Q: What does DFT-r2SCAN give for monoclinic K2GeSeTe [P21/m, monoclinic]?
A: The hole mass (harmonic mean over directions) is 0.487 m_e and the highest zone-centre vibration of the computed cell is 259.6 cm⁻¹.

Task: estimate the vdW-DF-cx+U result for tetragonal BaSrWMoO8 [I-4, tetragonal].
Answer: hole mass (harmonic mean over directions) 2.619 m_e and energy of mixing from Ba2WMoO8 and Sr2WMoO8 in the I-4 structure 9.045 meV/atom